Q: What does hybrid DFT (HSE06) give for the Be-Mg pair (Be_B–Mg_B) in boron nitride in F-43m (charge -1, spin 1/2, about Cs symmetry, nucleus: B with 4 N at 1.49 to 1.58 Å, 1.49 Å from the atom with the most spin, mean of 2 alike) (remark: in a test radical the isotropic part was over 25% off the all-electron value)?
A: The smallest-magnitude principal value of the ¹¹B hyperfine tensor is -15.4 MHz, the boron-11 HFC principal value (second largest in magnitude) is -21.5 MHz, the largest-magnitude principal value of the ¹¹B hyperfine tensor is -23.4 MHz and the core-polarization contribution to the ¹¹B isotropic hyperfine coupling constant is 2.11 MHz.